{"compound": "reaction Rh(acac)(cod)* → Rh(acac)* + cod* on Rh(111) precovered with 4.5 C2H5 per nm²", "system": "1.57 nm² cell, acac: acetylacetonate, cod: 1,5-cyclooctadiene", "method": "harmonic transition-state theory on RPBE//rev-vdW-DF2", "remark": "may be too fast, as any rise to the separated fragments isn't counted; the reactant is unbound in this method, so this means little", "log10(kf/s⁻¹) at 200 °C": -22.6, "log10(kf/s⁻¹) at 300 °C": -16.3, "log10(kf/s⁻¹) at 400 °C": -11.9}
{"compound": "the reaction cyclo[C(CF3)CHC(CF3)OSiHO]* → SiHOC(CF3)(CHC(CF3)(O))* on Ir(111)", "method": "harmonic transition-state theory on optB88-vdW//rev-vdW-DF2", "remark": "the same calculation in rev-vdW-DF2 missed its lab check on barriers", "log10(kf/s⁻¹) at 200 °C": 4.5, "log10(kf/s⁻¹) at 300 °C": 5.9, "log10(kf/s⁻¹) at 400 °C": 7.0, "common logarithm of the rate constant of the back reaction in s⁻¹ at 300 °C": 10.6}
{"compound": "reaction Ru(CH2CHCH2)2(cod)* → Ru(CH2CHCH2)2* + cod* on Ru(0001) precovered with 7.5 NH per nm²", "system": "1.59 nm² cell, cod: 1,5-cyclooctadiene", "method": "harmonic transition-state theory on r2SCAN+rVV10//rev-vdW-DF2", "remark": "the same calculation in rev-vdW-DF2 missed its lab check on clean surfaces' barriers; the layer has a lower arrangement that the search missed; may be too fast, as any rise to the separated fragments isn't counted", "log10(kf/s⁻¹) at 200 °C": -9.5, "log10(kf/s⁻¹) at 300 °C": -5.0, "log10(kf/s⁻¹) at 400 °C": -1.8, "log10 of the reactive sticking probability at 300 °C, assuming no blocking by the layer": -13.1}
{"compound": "the reaction HI* → H* + I* on Mo(110) precovered with 1.1 PhMe per nm²", "system": "1.75 nm² cell", "method": "harmonic transition-state theory on optB88-vdW//rev-vdW-DF2", "remark": "the same calculation in rev-vdW-DF2 missed its lab check on clean surfaces' barriers", "log10(kf/s⁻¹) at 200 °C": 12.6, "log10(kf/s⁻¹) at 300 °C": 12.6, "log10(kf/s⁻¹) at 400 °C": 12.7, "log₁₀(k_−1/s⁻¹), reverse step, per site with θ = 1 for each reacting adsorbate, T = 300 °C": -8.9}